DFT results

a-Hf2Si2O5N2, reaction Si-O + H2 → Si-H + H-O of one molecule with one Si-O bond, at one 1.63 Å bond picked for a low product, with the attacked Si bonded to 1 O and 3 N, and the leaving O to 1 Si and 2 Hf at angles of 123° and 126° to the bond, with the molecule beside it, before it reacts by r²SCAN+rVV10 (remark: a learned potential made the glass) => Bader charge of the attacked Si 3.12 e, Bader charge of the leaving O -1.52 e, Bader charge of the molecule's attacking H 0.07 e, Bader charge of the transferred H -0.08 e